Within HSE06+D3(BJ), the niobium tin sulfide NbSn3S8 [#164] (under 1 GPa pressure) is found to have a lowest zone-center optical phonon frequency (negative if imaginary) of -66.94 cm^-1.
Within GGA-PBEsol, the cadmium beryllium telluride Cd4BeTe5 [#160] (under uniaxial strain of +2% in the [0001] direction) is found to have a lowest zone-center optical phonon frequency (negative if imaginary) of 22.28 cm^-1.
the magnesium cadmium mercury telluride MgCd2Hg3Te6 [#156] was studied in r²SCAN, where its lowest zone-center optical phonon frequency (negative if imaginary) equals 14.84 cm^-1, its orientation-averaged phonon thermal conductivity at room temperature equals 1.308 W/(m K), its κ_L (⊥ c, 300 K) equals 1.450 W/(m K) and its orientation-averaged phonon thermal conductivity at room temperature for isotopically pure material equals 1.316 W/(m K).
the W-Rh compound WRh [#51] ((010) biaxial strain, ε_∥ = +2.4%, ε_⊥ = 0) was studied in PET-OMat-S (machine-learned potential), where its lowest zone-center optical phonon frequency (negative if imaginary) equals 58.21 cm^-1.
Mg4TeSe3 [Pm-3m] (+2% biaxial strain in the (111) plane) was studied in r²SCAN, where its lowest zone-center optical phonon frequency (negative if imaginary) equals 58.31 cm^-1.
Within GGA-PBEsol, NaCl-type GaN ((110) biaxial strain, ε_∥ = +4.5%, ε_⊥ = 0) is found to have a lowest zone-center optical phonon frequency (negative if imaginary) of -144.2 cm^-1.
Within r²SCAN, L10 VIr [P4/mmm] (-0.5% biaxial strain in the (100) plane) is found to have a lowest zone-center optical phonon frequency (negative if imaginary) of 177.2 cm^-1.
Within CHGNet 0.3.0 (machine-learned potential), beta-MgAgSb ((100) biaxial strain, ε_∥ = +2.25%, ε_⊥ = 0) is found to have a lowest zone-center optical phonon frequency (negative if imaginary) of 33.40 cm^-1.
Within MACE-MPA-0 (machine-learned potential), Sc5C3N [#186] (sheared by +4.5% between the [0001] and [1-100] axes) is found to have a lowest zone-center optical phonon frequency (negative if imaginary) of 57.50 cm^-1.
Within GGA-PBEsol, corundum-type V2O3 (under uniaxial strain of +0.8% in the [0001] direction) (remark: doubtful) is found to have a lowest zone-center optical phonon frequency (negative if imaginary) of 229.9 cm^-1.
Within PET-MAD-S 1.6 (machine-learned potential), the Au-Cu-Zn compound AuCu2Zn [#47] is found to have a lowest zone-center optical phonon frequency (negative if imaginary) of 84.58 cm^-1.
Within r²SCAN, Hf2ZrRh [P4/mmm] (+1.6% uniaxial strain along [110], other dimensions held) is found to have a lowest zone-center optical phonon frequency (negative if imaginary) of 73.36 cm^-1.
the Ta-Nb-Mo compound TaNb2Mo5 [#139] ((001) in-plane biaxial strain of -1.5%) was studied in r²SCAN, where its lowest zone-center optical phonon frequency (negative if imaginary) equals 132.6 cm^-1.
Within PET-OMAD-S (machine-learned potential), the Ba-Al compound Ba3Al2 [#164] is found to have a lowest zone-center optical phonon frequency (negative if imaginary) of 52.32 cm^-1.
Within DFT-LDA, Na3BrF2 [#164] is found to have a lowest zone-center optical phonon frequency (negative if imaginary) of 95.12 cm^-1.
Within r2SCAN+D3(BJ), ordered Hf0.5Zr0.5Se1.5Te0.5 [#156] (under uniaxial strain of -1.5% in the [1-100] direction) is found to have a lowest zone-center optical phonon frequency (negative if imaginary) of 21.57 cm^-1.
NbCoCu4 [F-43m] was studied in HSE, where its lowest zone-center optical phonon frequency (negative if imaginary) equals 63.50 cm^-1.
Within SevenNet-0 (machine-learned potential), CrB-type YGe (sheared by +3.6% between the [010] and [100] axes) is found to have a lowest zone-center optical phonon frequency (negative if imaginary) of 72.32 cm^-1.
InAl2PAs2 [#156] (under uniaxial strain of +2% in the [0001] direction) was studied in r²SCAN, where its lowest zone-center optical phonon frequency (negative if imaginary) equals 54.82 cm^-1, its orientation-averaged phonon thermal conductivity at room temperature equals 21.44 W/(m K), its κ_L (⊥ c, 300 K) equals 25.30 W/(m K), its lattice thermal conductivity in the c direction at room temperature equals 13.72 W/(m K) and its orientation-averaged phonon thermal conductivity at room temperature for isotopically pure material equals 21.47 W/(m K).
Within GGA-PBEsol, the lithium mercury aluminum selenide LiHg2AlSe4 [#82] ((110) in-plane biaxial strain of +3%) is found to have a lowest zone-center optical phonon frequency (negative if imaginary) of 27.90 cm^-1.
Within SOGGA, the strontium tantalum oxide SrTa2O6 [#123] is found to have a lowest zone-center optical phonon frequency (negative if imaginary) of 68.04 cm^-1.
Within r²SCAN, ordered Ga0.6Al0.4N [#119] is found to have a lowest zone-center optical phonon frequency (negative if imaginary) of 138.9 cm^-1, an orientation-averaged phonon thermal conductivity at room temperature of 106.0 W/(m K), a κ_L (⊥ c, 300 K) of 127.1 W/(m K) and an orientation-averaged phonon thermal conductivity at room temperature for isotopically pure material of 116.6 W/(m K). As measured, Ga0.6Al0.4N (alloy, P63mc) has a thermal conductivity of 25 W/(m K) (300 K, 0.7 um thick HVPE film on sapphire, 3-omega).
Within r²SCAN, InBN2 [#115] ((110) in-plane biaxial strain of +1.5%) is found to have a lowest zone-center optical phonon frequency (negative if imaginary) of 242.1 cm^-1, an orientation-averaged phonon thermal conductivity at room temperature of 21.39 W/(m K), a κ_L (⊥ c, 300 K) of 23.12 W/(m K) and an orientation-averaged phonon thermal conductivity at room temperature for isotopically pure material of 21.50 W/(m K).
Within HSE, ordered Mg0.2Hg0.4Zn0.4S [#44] is found to have a lowest zone-center optical phonon frequency (negative if imaginary) of 23.30 cm^-1.